{"formula": "C2N4TeS", "sg": "P2_1/m", "xc": "r²SCAN+D4", "density ρ [g/cc]": 3.16, "decomposition energy (negative if stable) [meV/atom]": 438}
{"formula": "CeCo2As2", "sg": "I4/mmm", "xc": "r2SCAN meta-GGA", "density ρ [g/cc]": 8.17, "decomposition energy (negative if stable) [meV/atom]": 41, "cohesive energy of the solid [eV atom⁻¹]": 4.58, "density of states at the Fermi level [per eV per atom]": 0.62}